Computed values

| formula | space group | system | functional | remark | result |
|---|---|---|---|---|---|
| SrMg2Hg6 | Immm | +3.6% biaxial strain in the (001) plane, other dimensions held | hybrid DFT (HSE06) | doubtful | strain energy 14.74 meV atom⁻¹ |
| 3C-Ag | - | (110) in-plane biaxial strain of -1.5% | EAM (force field) | - | strain energy 4.327 meV atom⁻¹; half-trace of the in-plane stress tensor (compression negative) -2.727 GPa |
| Fe3Pt12Al | P4/mmm | +0.75% biaxial strain in the (001) plane | MACE-MPA-0 (machine-learned potential) | - | strain energy 1.501 meV atom⁻¹; half-trace of the in-plane stress tensor (compression negative) 2.092 GPa |
| rhombohedral perovskite KNbO3 | - | (10-10) in-plane biaxial strain of -2% | PET-OMat-S (machine-learned potential) | - | strain energy 4.157 meV atom⁻¹; half-trace of the in-plane stress tensor (compression negative) -3.439 GPa |
| triclinic NbS3 | - | under biaxial strain of +1.6% in the (001) plane, other dimensions fixed | rev-vdW-DF2 | - | strain energy 4.576 meV atom⁻¹; half-trace of the in-plane stress tensor (compression negative) 2.612 GPa |
| ordered Hf0.2Zr0.8N | I4/mmm, No. 139 | under biaxial strain of +2.25% in the (110) plane, other dimensions fixed | PET-OMat-S (machine-learned potential) | - | strain energy 21.17 meV atom⁻¹; half-trace of the in-plane stress tensor (compression negative) 11.80 GPa |
| C1 Ge2 Mo1 W1 Y2 | Cm, No. 8 | -1.5% [001] uniaxial strain | DFT (r2SCAN) | - | strain energy 2.141 meV atom⁻¹; tension-positive uniaxial stress -2.426 GPa |
| ordered Hf0.5Ti0.5GeO4 | Imm2, No. 44 | (001) in-plane biaxial strain of +0.75% | DFT (r2SCAN) | - | strain energy 1.324 meV atom⁻¹; half-trace of the in-plane stress tensor (compression negative) 2.777 GPa |
| Na2Ta2Se3S | P3m1 | -1% biaxial strain in the (0001) plane | SevenNet-l3i5 (machine-learned potential) | - | strain energy 2.136 meV atom⁻¹; half-trace of the in-plane stress tensor (compression negative) -1.710 GPa |
| Lu6TaO12 | R-3 | -2% biaxial strain in the (0001) plane | PET-OMat-S (machine-learned potential) | - | strain energy 10.79 meV atom⁻¹; half-trace of the in-plane stress tensor (compression negative) -6.995 GPa |
| Ge1 O8 Zr3 | I-42m, No. 121 | shear strain of +1.2% between the [001] and [110] directions | DFT (PBEsol) | - | strain energy 0.160 meV atom⁻¹; shear stress 0.389 GPa |
| zinc-blende GaN | - | uniaxially strained by +1.6% along [110], zero transverse strain | PET-OMat-S+D3(BJ) (machine-learned potential) | - | strain energy 3.178 meV atom⁻¹; tension-positive uniaxial stress 5.415 GPa |